First-principles data

Sc3MoO6 in R-3 | r²SCAN+U | field gradient Vzz (Sc) -3.06 ×10²¹ V/m² | field gradient's asymmetry (Sc) 0.96 | quadrupole coupling size (Sc) 16.3 MHz | highest NQR line (Sc) 3.14 MHz